| Crystal | Case | Functional | Theoretical smallest direct gap [eV] |
|---|---|---|---|
| ZrTi2SnS8 | sheet, +4% biaxial strain in its plane | PBEsol | 0.750 |